tetragonal Mo₂GeSi₃ [No. 99], (1 1 0)-oriented surface, 4.6 Å film | rev-vdW-DF2 | DOS near E_F (about ±0.2 eV) 0.740 states/eV per atom